Calculated properties

When R-3m NaErS2(0001) on Pmn21 AgCd2GaS4(010) is calculated with r²SCAN+rVV10 with HSE06 band edges (remark: 4f levels left out), the valence band offset (NaErS₂ relative to AgCd₂GaS₄) is -0.214 eV and the conduction band offset (NaErS₂ relative to AgCd₂GaS₄) is 0.699 eV.

When a film of Ag (110) on MgV₂O₆ (001) is calculated with r²SCAN+rVV10 with HSE06 band edges (remark: this method failed a lab check: a barrier's change between two metals on one substrate), the n-type Schottky barrier is 0.612 eV and the p-type Schottky barrier is 3.37 eV.

When a film of NbP (103) on BeSe (110) is calculated with r²SCAN+rVV10 with HSE06 band edges (remark: this method failed a lab check: a barrier's change between two metals on one substrate), the n-type Schottky barrier is 1.71 eV and the p-type Schottky barrier is 1.62 eV.

We ran r2SCAN meta-GGA on Sc2Fe3Si in P63/mmc and found that its magnetization M is 0.00 μB/atom.

We ran r2SCAN meta-GGA on SnNb₅ in Cmmm and found that its work of adhesion to the (001) face of MgO calculated with the r²SCAN meta-GGA is 0.54 J/m^2 and its W_adh/(2γ_film) on MgO(001) calculated with r²SCAN is 0.15.

We ran r²SCAN+rVV10 on Na (100)/ZrB₁₂ (100) and found that its W_sep is 1.38 J/m^2, its smallest cross-interface atomic separation is 2.44 Å and its V_CPD is -2.21 eV.

We ran r²SCAN+rVV10 on Cu (111)/CdZnTe₂ (100) [zincblende (110)] (remark: this method failed a lab check: work of separation) and found that its W_sep is 1.23 J/m^2.

When monolayer GaS/Sc (0001) is calculated with r²SCAN+rVV10 (remark: the sheet didn't stay whole), the work of separation without relaxation is 5.28 J/m^2, the vertical distance between the monolayer and the surface is 1.83 Å, the contact work function is 3.75 eV and the vacuum-level shift ΔE_vac upon sheet adsorption is 1.27 eV.